Computed values

DFT (r2SCAN) predicts that t-ZrO₂:La (P42/nmc) with 6.25% La on the cation sublattice and 1.56% charge-compensating V_O on the O sublattice (clamped to the polar phase's (001) plane at -1% biaxial strain, in its own lowest orientation, one quasi-random Zr30La2O63 cell) (remark: not checked against measurements) has a pseudocubic lattice parameter, shortest axis of 5.048 Å, an intermediate axis length of the pseudocubic unit cell of 5.154 Å and a pseudocubic long-axis length of 5.264 Å.
r2SCAN+rVV10 predicts that monoclinic (P21/c) ZrO2 with Ti on 12.5% of the cation sites (clamped to the polar phase's (001) plane at +2% biaxial strain, in its own lowest orientation, one quasi-random Zr28Ti4O64 cell) (remark: not checked against measurements) has a pseudocubic lattice parameter, shortest axis of 5.110 Å, an intermediate axis length of the pseudocubic unit cell of 5.117 Å and a pseudocubic long-axis length of 5.365 Å.